Simulation summary

formula	symmetry	system	functional	remark	result	experiment
Zr2RuNiBi2	I-42d	-	HSE06	-	K<sub>0</sub> 132 GPa	-
zinc sulfide	P3m1, trigonal	-	PBEsol	-	hole eff. mass (directional harmonic avg.) 0.392 m₀	ZnS (phase not stated): hole mass 0.58 m_e
B11 TiAu	P4/nmm, tetragonal	(110) plane strained biaxially by -3%	PET-OMAD-S (machine-learned potential)	-	total energy per atom referenced to zero strain 31.79 meV per atom; ⟨σ<sub>∥</sub>⟩ (tension positive) -11.20 GPa	-
Rh-Cu compound Rh<sub>3</sub>Cu<sub>7</sub>	Cm, monoclinic	-	BEEF-vdW	doubtful: it includes the strain energy of another functional's geometry	ΔE<sub>f</sub> 0.07 eV per atom	-
Sb<sub>4</sub>Ta<sub>2</sub>O<sub>11</sub>	P-1, triclinic	(001) plane strained biaxially by +3%	r2SCANh	-	computed min. direct gap 3.806 eV	-
Li-Zr-Pd-Ga compound LiZrPdGa	P-43m, cubic	fixed LiZrPdAl cell	r2SCAN	-	average nearest-neighbor distance 2.720 Å; ⟨d⟩ from the Ga site to its 8 NNs 2.756 Å	-
Au5GaP	P4/mmm	-	HSEsol	-	cell volume per atom 17.2 Å³/atom	-
C<sub>14</sub>H<sub>8</sub>Se<sub>2</sub>	Pbca, orthorhombic	-	HSE06+D3	-	longest Se–neighbour distance in the first coordination sphere 1.874 Å	-
Sc-Hf-Cu compound Sc<sub>5</sub>HfCu<sub>4</sub>	P4/mmm, tetragonal	-	r2SCAN	-	ΔE<sub>f</sub> -0.21 eV per atom	-
CaCoRuGe<sub>2</sub> (calcium cobalt ruthenium germanide)	I-4m2, tetragonal	uniaxial strain ε = +2.4% along [001]	r2SCAN	-	electronic density of states near the Fermi level (within about 0.2 eV) 0.569 states/eV per atom; total energy per atom referenced to zero strain 3.208 meV per atom; σ (uniaxial, tension positive) 2.510 GPa	-
Sr2S3	P-1	-	r2SCAN	-	cell volume per atom 26.3 Å³/atom	-
Mn-Pt-Pd-Ni compound Mn<sub>4</sub>PtPdNi<sub>2</sub>	Cmmm, orthorhombic	under an applied pressure of 10 GPa	MVS	-	magnetization M 2.08 μ_B/atom	-
alpha-Zn3P2	P42/nmc	+2.4% uniaxial strain along [001]	r2SCAN	-	m<sub>e</sub>* 0.31 m₀	-
YPtPdIn	P63mc	-	r2SCAN	-	ΔE<sub>f</sub> -1.00 eV per atom	-
brookite TiO2	Pbca	-1.5% biaxial strain in the (001) plane	r2SCAN	-	longest Ti–neighbour distance in the first coordination sphere 2.053 Å; lattice strain Δd/d<sub>0</sub> of the (001) planes 1.500 %	-
ZrSn<sub>3</sub>O<sub>8</sub> (zirconium tin oxide)	Cm, monoclinic	-	r2SCAN	-	ΔE<sub>f</sub> -2.23 eV per atom	-